Computed values

m-HfO2, substitutional calcium impurity at the hafnium site complexed with an oxygen vacancy, charge +1, spin 1/2, on the O site with 3 Hf at a mean 2.08 Å, about C1 symmetry, nucleus: Hf with 7 O at 2.02 to 2.24 Å, 2.12 Å from the atom with the most spin by DD-PBE0 on HSE06 geometries (remark: this charge is never the stable one; the isotropic part lacks core polarization) -> isotropic hyperfine coupling constant of ¹⁷⁷Hf -17.9 MHz, ¹⁷⁷Hf anisotropic hyperfine parameter b (A∥ = a + 2b) -0.58 MHz
ordered Hf0.5Zr0.5O2 (Pc, No. 7), substitutional tantalum impurity at the hafnium site complexed with an oxygen vacancy, polar orthorhombic phase, Hf and Zr in alternate (001) planes, charge 0, spin 1/2, on the O site with 2 Hf and 2 Zr at a mean 2.19 Å, about C1 symmetry, nucleus: Hf with 7 O at 2.04 to 2.25 Å, 3.51 Å from the atom with the most spin by DD-PBE0 on HSE06 geometries (remark: hardly checked against measurements for such a metal; the isotropic part lacks core polarization) -> isotropic hyperfine coupling constant of ¹⁷⁷Hf 16.5 MHz, ¹⁷⁷Hf anisotropic hyperfine parameter b (A∥ = a + 2b) 0.57 MHz